Computed values

A two-dimensional (2D) nanosheet of CeOTe was studied in PW91 (remark: doubtful), where its DOS near E_F (about ±0.2 eV) equals 0.839 states/eV per atom.

Within DFT-LDA, V3Mn3Sn2 (Pm) (-1% uniaxial strain along [010]) is found to have a DOS near E_F (about ±0.2 eV) of 0.992 states/eV per atom, a spin polarization near E_F of 3.65 % and a highest spin moment of any atom of 1.300 μ_B.

GeNi4Si3 (#146) was studied in r²SCAN, where its DOS near E_F (about ±0.2 eV) equals 0.308 states/eV per atom.

Within PW91, MnFePd3Ni3 (Amm2) is found to have a DOS near E_F (about ±0.2 eV) of 0.670 states/eV per atom, a spin polarization near E_F of -44.86 % and a highest spin moment of any atom of 3.499 μ_B.

Within GGA-PBEsol, Fe4N (#221) (-0.5% axial strain in the [001] direction) is found to have a DOS near E_F (about ±0.2 eV) of 1.196 states/eV per atom, a spin polarization near E_F of -35.35 %, a highest spin moment of any atom of 2.944 μ_B, a strain energy per atom of 0.157 meV atom⁻¹ and a uniaxial stress (tension positive) of -1.206 GPa. When unstrained Fe4N (Pm-3m) is measured, the ordered moment is 2 μB (for Fe, face-centre site next to N, approximate).

SnSi5C2 (Cm) (+3% biaxial strain in the (001) plane) was studied in GFN1-xTB (tight binding), where its DOS near E_F (about ±0.2 eV) equals 0.138 states/eV per atom, its strain energy per atom equals 14.21 meV atom⁻¹ and its average in-plane stress (tensile positive) equals 4.715 GPa.

AlHf3Si3V (#6) was studied in DFT-LDA, where its DOS near E_F (about ±0.2 eV) equals 0.323 states/eV per atom.

WC-type MoN (#187) was studied in r²SCAN, where its DOS near E_F (about ±0.2 eV) equals 0.536 states/eV per atom, its average Fermi velocity equals 6.409 10⁵ m/s and its E − E(P63mc) equals 103.2 meV atom⁻¹.

SnTe (#194) (initialized in the NiAs-type phase) was studied in AM05, where its DOS near E_F (about ±0.2 eV) equals 0.175 states/eV per atom and its average Fermi velocity equals 5.848 10⁵ m/s.

NbSe2 (#166) (at the lattice parameters of NbS2) was studied in rev-vdW-DF2, where its DOS near E_F (about ±0.2 eV) equals 0.572 states/eV per atom and its average Fermi velocity equals 5.095 10⁵ m/s.

Hf3Mo2N5 (#71) (at the lattice parameters of Hf3Ti2N5) was studied in MS2, where its DOS near E_F (about ±0.2 eV) equals 0.429 states/eV per atom.

Mo3NbW2 (#12) (biaxial ε_∥ = +0.8%, (010) plane) was studied in GGA-PBEsol, where its DOS near E_F (about ±0.2 eV) equals 0.465 states/eV per atom, its strain energy per atom equals 2.534 meV atom⁻¹ and its average in-plane stress (tensile positive) equals 3.479 GPa.

Within GGA-PBEsol, CRuS (#31) (biaxial ε_∥ = -1.2%, (100) plane) is found to have a DOS near E_F (about ±0.2 eV) of 0.242 states/eV per atom.

PdPt3Si4 (#6) (biaxial ε_∥ = +1.5%, (010) plane) was studied in GGA-PBE, where its DOS near E_F (about ±0.2 eV) equals 0.246 states/eV per atom, its strain energy per atom equals 4.027 meV atom⁻¹ and its average in-plane stress (tensile positive) equals 2.766 GPa.

Within PW91, rocksalt LaO is found to have a DOS near E_F (about ±0.2 eV) of 0.506 states/eV per atom, an average Fermi velocity of 7.032 10⁵ m/s, a Hill shear modulus of 66.74 GPa, an E_VRH of 169.9 GPa, an elastic stiffness c11 of 250.9 GPa and an elastic stiffness c12 of 61.66 GPa.

Within GGA-PBEsol, Hg2K (#74) is found to have a DOS near E_F (about ±0.2 eV) of 0.519 states/eV per atom.

GeNi (#194) was studied in DFT-LDA, where its DOS near E_F (about ±0.2 eV) equals 0.448 states/eV per atom, its average Fermi velocity equals 7.117 10⁵ m/s and its E − E(Pnma) equals 31.14 meV atom⁻¹.

Within GGA-PBEsol, Cr4C3N (Pm-3m) (remark: not the ground state) is found to have a DOS near E_F (about ±0.2 eV) of 0.900 states/eV per atom, a spin polarization near E_F of 42.03 %, a Hill shear modulus of 137.8 GPa, an E_VRH of 356.2 GPa, an elastic stiffness c11 of 599.2 GPa and an elastic stiffness c12 of 130.0 GPa.

Within WC, PtSb (Fm-3m) is found to have a DOS near E_F (about ±0.2 eV) of 0.475 states/eV per atom and an average Fermi velocity of 11.36 10⁵ m/s.

NbS4Sn (#156) was studied in WC, where its DOS near E_F (about ±0.2 eV) equals 0.378 states/eV per atom.

antiperovskite Fe3NNi was studied in GGA-PBEsol, where its DOS near E_F (about ±0.2 eV) equals 1.183 states/eV per atom, its spin polarization near E_F equals -40.10 %, its Hill shear modulus equals 74.46 GPa, its E_VRH equals 192.6 GPa, its elastic stiffness c11 equals 288.0 GPa and its elastic stiffness c12 equals 88.64 GPa.

AgLi2 (#191) was studied in GGA-PBE, where its DOS near E_F (about ±0.2 eV) equals 0.342 states/eV per atom, its average Fermi velocity equals 7.943 10⁵ m/s, its Hill shear modulus equals 13.26 GPa, its E_VRH equals 35.13 GPa, its elastic stiffness c11 equals 49.29 GPa and its elastic stiffness c12 equals 24.12 GPa.

Within revPBE, HfTiNbN3 (I4mm) is found to have a DOS near E_F (about ±0.2 eV) of 0.367 states/eV per atom.

Within GGA-PBEsol, Ni3RuSi4 (#146) is found to have a DOS near E_F (about ±0.2 eV) of 0.331 states/eV per atom.